First-principles data

| Formula | Case | Functional | Remark | Result |
|---|---|---|---|---|
| the reaction CHCH(CH)O* → CHCHO* + CH* on Rh(100) | - | harmonic transition-state theory on RPBE//rev-vdW-DF2 | - | lg(k_fwd/s⁻¹) at 200 °C 8.5; lg(k_fwd/s⁻¹) at 300 °C 9.4; lg(k_fwd/s⁻¹) at 400 °C 10.0; log10 of the backward rate constant in site⁻¹ s⁻¹ at 300 °C and unit coverages -5.3 |
| reaction Ru(chd)* → Ru(cyclo[CH2CHCHCHCHCH])* + H* on Al/Ru-terminated RuAl(110) | chd: 1,3-cyclohexadiene | harmonic transition-state theory on r2SCAN+rVV10//rev-vdW-DF2 | the same calculation in rev-vdW-DF2 missed its lab check on barriers; the barrier may be too low, as DFT didn't follow the whole path; the slab's lower magnetic state isn't used | lg(k_fwd/s⁻¹) at 200 °C 9.8; lg(k_fwd/s⁻¹) at 300 °C 10.3; lg(k_fwd/s⁻¹) at 400 °C 10.8 |
| dissociation of adsorbed C2H2 into 2 adsorbed CH on Si-terminated HfSi(210) (b < c < a setting) | - | harmonic transition-state theory on r2SCAN+rVV10//rev-vdW-DF2 | the same calculation in rev-vdW-DF2 missed its lab check on barriers | lg(k_fwd/s⁻¹) at 200 °C 0.3; lg(k_fwd/s⁻¹) at 300 °C 2.6; lg(k_fwd/s⁻¹) at 400 °C 4.2; log10 of the backward rate constant in site⁻¹ s⁻¹ at 300 °C and unit coverages 1.1; log10 of the probability of reaction per surface impingement from the gas at 300 °C 0.0 |
| SiHCl3* dissociating into SiHCl2* and Cl* on Ru/Si-terminated RuSi (CsCl type) (110) precovered with 3.1 PF3 per square nanometre | 0.97 nm² surface supercell | harmonic transition-state theory on optB88-vdW//rev-vdW-DF2 | the same calculation in rev-vdW-DF2 missed its lab check on clean surfaces' barriers; the path may rise further; only an estimate, as no saddle converged | lg(k_fwd/s⁻¹) at 200 °C 5.6; lg(k_fwd/s⁻¹) at 300 °C 6.6; lg(k_fwd/s⁻¹) at 400 °C 7.3; log10 of the backward rate constant in site⁻¹ s⁻¹ at 300 °C and unit coverages 2.6; log10(s_r) at 300 °C, with s_r the reactive sticking coefficient without blocking by the layer -4.3 |
| MoBr4* dissociation to MoBr3* + Br* on NH/Mo(110) with 10.7 NH species/nm² | 1.12 nm² surface supercell | harmonic transition-state theory on optB88-vdW//rev-vdW-DF2 | the same calculation in rev-vdW-DF2 missed its lab check on clean surfaces' barriers; an adsorbed state may be short-lived; may be too fast, as any rise to the separated fragments isn't counted | lg(k_fwd/s⁻¹) at 200 °C 12.4; lg(k_fwd/s⁻¹) at 300 °C 12.4; lg(k_fwd/s⁻¹) at 400 °C 12.4 |
| the reaction Ir(CH2CHCHCH2)* + O* → Ir(CH2CHCHCH)* + OH* on Ir(100) | - | harmonic transition-state theory on r2SCAN+rVV10//rev-vdW-DF2 | the same calculation in rev-vdW-DF2 missed its lab check on barriers | log10 of the site-normalized forward rate constant in s⁻¹ at unit coverages, 200 °C 3.5; log10 of the site-normalized forward rate constant in s⁻¹ at unit coverages, 300 °C 5.2; log10 of the site-normalized forward rate constant in s⁻¹ at unit coverages, 400 °C 6.3; log10 of the backward rate constant in site⁻¹ s⁻¹ at 300 °C and unit coverages 3.1 |
| reaction Al(N(CH3)2)(dmap)* → Al(N(CH3)2)* + dmap* on Al-terminated Ni2Al3(10-11) | dmap: 1-dimethylamino-2-propoxide | harmonic transition-state theory on rev-vdW-DF2 | this method missed its lab check on barriers | lg(k_fwd/s⁻¹) at 200 °C -6.2; lg(k_fwd/s⁻¹) at 300 °C -2.9; lg(k_fwd/s⁻¹) at 400 °C -0.6; log10 of the backward rate constant in site⁻¹ s⁻¹ at 300 °C and unit coverages -1.6 |
| SiBr2(CH3)2* → SiBr2CH3* + CH3* on W(110) | - | harmonic transition-state theory on r2SCAN+rVV10//rev-vdW-DF2 | the same calculation in rev-vdW-DF2 missed its lab check on barriers; the path may rise further; only an estimate, as no saddle converged; further bonds break past the saddle | lg(k_fwd/s⁻¹) at 200 °C 8.0; lg(k_fwd/s⁻¹) at 300 °C 8.8; lg(k_fwd/s⁻¹) at 400 °C 9.3; log10 of the backward rate constant in site⁻¹ s⁻¹ at 300 °C and unit coverages -7.2; log10 of the probability of reaction per surface impingement from the gas at 300 °C 0.0 |
| the reaction RhCl(CO)2* → RhCl(CO)* + CO* on Al/Rh-terminated RhAl(110) precovered with 11.9 H per nm² | 1.01 nm² cell | harmonic transition-state theory on r2SCAN+rVV10//rev-vdW-DF2 | the same calculation in rev-vdW-DF2 missed its lab check on clean surfaces' barriers; the saddle has no imaginary mode on a rigid slab; may be too fast, as any rise to the separated fragments isn't counted | lg(k_fwd/s⁻¹) at 200 °C 2.5; lg(k_fwd/s⁻¹) at 300 °C 4.3; lg(k_fwd/s⁻¹) at 400 °C 5.6; log10(s_r) at 300 °C, with s_r the reactive sticking coefficient without blocking by the layer 0.0 |
| reaction Co(tmeda)Cl2* → CoCl2* + tmeda* on Si-terminated CoSi2(111) precovered with 2.7 N(CH3)2 per nm² | 1.49 nm² cell, tmeda: tetramethylethylenediamine | harmonic transition-state theory on rev-vdW-DF2 | this method missed its lab check on clean surfaces' barriers; a bond is so stretched that an adsorbate may be little more than its pieces; includes a transfer of charge that depends on the cell, and is probably overstated; DFT didn't follow the whole path; may be too fast, as any rise to the separated fragments isn't counted; further bonds break past the saddle | lg(k_fwd/s⁻¹) at 200 °C 7.5; lg(k_fwd/s⁻¹) at 300 °C 8.8; lg(k_fwd/s⁻¹) at 400 °C 9.7 |
| surface step SiCl4* → SiCl3* + Cl* on the Ni termination of δ-Ni2Si(100) (cell axes b < a < c) covered beforehand with 3.8 SiCl per nm² | 1.05 nm² surface supercell | harmonic transition-state theory on rev-vdW-DF2 | this method missed its lab check on clean surfaces' barriers; the saddle is mainly another motion than the bond's breaking | lg(k_fwd/s⁻¹) at 200 °C 6.7; lg(k_fwd/s⁻¹) at 300 °C 7.6; lg(k_fwd/s⁻¹) at 400 °C 8.3; log10 of the backward rate constant in site⁻¹ s⁻¹ at 300 °C and unit coverages -0.9 |
| dissociation of adsorbed Si2H6 into 2 adsorbed SiH3 on the Si-terminated Mo3Si(110) surface precovered with 7.4 Br per nm² | 1.35 nm² surface supercell | harmonic transition-state theory on optB88-vdW//rev-vdW-DF2 | the same calculation in rev-vdW-DF2 missed its lab check on clean surfaces' barriers; the saddle has no imaginary mode on a rigid slab; the layer rearranges into a higher form than its reference, and a lower one may exist; the saddle is mainly another motion than the bond's breaking | lg(k_fwd/s⁻¹) at 200 °C -28.7; lg(k_fwd/s⁻¹) at 300 °C -22.1; lg(k_fwd/s⁻¹) at 400 °C -17.5; log10(s_r) at 300 °C, with s_r the reactive sticking coefficient without blocking by the layer -33.8 |
| elementary step AlH(CH3)2* → Al(CH3)2* + H* on the Al termination of Al3Ti(110) at 6.4 nm⁻² I precoverage | 1.4 nm² surface supercell | harmonic transition-state theory on rev-vdW-DF2 | this method missed its lab check on clean surfaces' barriers; the surface itself rearranges; the layer rearranges into a lower form than its reference; an adsorbed state may be short-lived; the layer has a lower arrangement that the search missed; the barrier may be far too high, as the path may not begin at the reactant's lowest pose; counts from the reactant's rearranged layer; the top may be too high, as its layer is in a higher form than the reactant's | lg(k_fwd/s⁻¹) at 200 °C 9.0; lg(k_fwd/s⁻¹) at 300 °C 9.6; lg(k_fwd/s⁻¹) at 400 °C 10.0 |
| CH3OH(ads) → CH2OH(ads) + H(ads) on Ru(10-15) with 1.2 nm⁻² of preadsorbed 2,3-dimethylbutadiene | 1.69 nm² cell, dmbd: 2,3-dimethylbutadiene | harmonic transition-state theory on rev-vdW-DF2 | this method missed its lab check on clean surfaces' barriers | lg(k_fwd/s⁻¹) at 200 °C 9.5; lg(k_fwd/s⁻¹) at 300 °C 9.9; lg(k_fwd/s⁻¹) at 400 °C 10.2; log10 of the backward rate constant in site⁻¹ s⁻¹ at 300 °C and unit coverages 4.9 |
| the reaction CNH* → CN* + H* on Al-terminated D023-ZrAl3(110) | - | harmonic transition-state theory on optB88-vdW//rev-vdW-DF2 | the same calculation in rev-vdW-DF2 missed its lab check on barriers | lg(k_fwd/s⁻¹) at 200 °C 5.6; lg(k_fwd/s⁻¹) at 300 °C 7.0; lg(k_fwd/s⁻¹) at 400 °C 8.0; log10 of the backward rate constant in site⁻¹ s⁻¹ at 300 °C and unit coverages 1.5 |
| dissociation of adsorbed Si3H8 into adsorbed SiH3SiHSiH3 and adsorbed H on the Si-terminated (011) surface of PtSi (b < a < c setting) precovered with 5.1 F per nm² | 1.58 nm² surface supercell | harmonic transition-state theory on r2SCAN+rVV10//rev-vdW-DF2 | the same calculation in rev-vdW-DF2 missed its lab check on clean surfaces' barriers; it may split as it lands | lg(k_fwd/s⁻¹) at 200 °C 8.5; lg(k_fwd/s⁻¹) at 300 °C 9.1; lg(k_fwd/s⁻¹) at 400 °C 9.6 |
| reaction Hf(cyclo[C(CH2)CHCHCHCH])* → Hf* + cyclo[C(CH2)CHCHCHCH]* on Hf/N-terminated HfN(100) | - | harmonic transition-state theory on RPBE//rev-vdW-DF2 | DFT didn't follow the whole path | lg(k_fwd/s⁻¹) at 200 °C -9.2; lg(k_fwd/s⁻¹) at 300 °C -5.4; lg(k_fwd/s⁻¹) at 400 °C -2.6; log10 of the backward rate constant in site⁻¹ s⁻¹ at 300 °C and unit coverages 7.8 |
| elementary step CHCC* → CH* + C2* over Al/Cu-terminated CuAl2(101) (θ phase) | - | harmonic transition-state theory on rev-vdW-DF2 | this method missed its lab check on barriers; the surface itself rearranges | lg(k_fwd/s⁻¹) at 200 °C -1.7; lg(k_fwd/s⁻¹) at 300 °C 0.8; lg(k_fwd/s⁻¹) at 400 °C 2.6; log10 of the backward rate constant in site⁻¹ s⁻¹ at 300 °C and unit coverages 8.6 |
| Ni(tmeda)Cl2* + Al(CH3)2Cl* → Ni(tmeda)Cl* + Al(CH3)2Cl2* on the Al-terminated NiAl(100) surface | tmeda: tetramethylethylenediamine | harmonic transition-state theory on rev-vdW-DF2 | this method missed its lab check on barriers; the barrier may be far too high, as the path may not begin at the reactant's lowest pose | log10 of the site-normalized forward rate constant in s⁻¹ at unit coverages, 200 °C -1.0; log10 of the site-normalized forward rate constant in s⁻¹ at unit coverages, 300 °C 1.6; log10 of the site-normalized forward rate constant in s⁻¹ at unit coverages, 400 °C 3.4; log10 of the backward rate constant in site⁻¹ s⁻¹ at 300 °C and unit coverages 2.8 |
| Si2H6* → SiH3SiH2* + H* on Cl-precovered, Si-terminated tetragonal MoSi2(112) (8.1 Cl/nm²) | 1.24 nm² surface supercell | harmonic transition-state theory on optB88-vdW//rev-vdW-DF2 | the same calculation in rev-vdW-DF2 missed its lab check on clean surfaces' barriers; the surface itself rearranges; the layer has a lower arrangement that the search missed; the saddle has no imaginary mode on a rigid slab; the layer rearranges into a higher form than its reference, and a lower one may exist; may include a further rebuilding of the surface | lg(k_fwd/s⁻¹) at 200 °C 1.3; lg(k_fwd/s⁻¹) at 300 °C 3.0; lg(k_fwd/s⁻¹) at 400 °C 4.1 |
| reaction Pt(MeCp)* + O* → Pt* + cyclo[C(CH3)(O)CHCHCHCH]* on Pt(111) | - | harmonic transition-state theory on rev-vdW-DF2 | this method missed its lab check on barriers; the saddle is only one stage's, and another may be higher; the barrier may be too low, as DFT didn't follow the whole path; DFT didn't follow the whole path | log10 of the site-normalized forward rate constant in s⁻¹ at unit coverages, 200 °C -3.3; log10 of the site-normalized forward rate constant in s⁻¹ at unit coverages, 300 °C -0.8; log10 of the site-normalized forward rate constant in s⁻¹ at unit coverages, 400 °C 1.0; log10 of the backward rate constant in site⁻¹ s⁻¹ at 300 °C and unit coverages 4.0 |
| Si2Cl6* → SiCl2SiCl3* + Cl* on NiSi(111) (Ni/Si-terminated) with 1.9 nm⁻² of preadsorbed acetylacetonate | 1.54 nm² cell, acac: acetylacetonate | harmonic transition-state theory on rev-vdW-DF2 | this method missed its lab check on clean surfaces' barriers; may be too fast, as any rise to the separated fragments isn't counted | lg(k_fwd/s⁻¹) at 200 °C 3.0; lg(k_fwd/s⁻¹) at 300 °C 4.6; lg(k_fwd/s⁻¹) at 400 °C 5.7; log10(s_r) at 300 °C, with s_r the reactive sticking coefficient without blocking by the layer -7.4 |
| the reaction Si3H8* → SiH3SiH2* + SiH3* on Si-terminated IrSi(011) (axes b < a < c) precovered with 7.6 Si per nm² | 1.57 nm² cell | harmonic transition-state theory on RPBE//rev-vdW-DF2 | the reactant is unbound in this method, so this means little | lg(k_fwd/s⁻¹) at 200 °C 4.9; lg(k_fwd/s⁻¹) at 300 °C 6.1; lg(k_fwd/s⁻¹) at 400 °C 7.0 |
| the reaction Al(hfac)Cl* → Al(hfac)* + Cl* on Al/Cu-terminated η2-CuAl(001) (axes b < c < a) | hfac: hexafluoroacetylacetonate | harmonic transition-state theory on r2SCAN+rVV10//rev-vdW-DF2 | the same calculation in rev-vdW-DF2 missed its lab check on barriers | lg(k_fwd/s⁻¹) at 200 °C 3.1; lg(k_fwd/s⁻¹) at 300 °C 4.7; lg(k_fwd/s⁻¹) at 400 °C 5.9; log10 of the backward rate constant in site⁻¹ s⁻¹ at 300 °C and unit coverages 10.4 |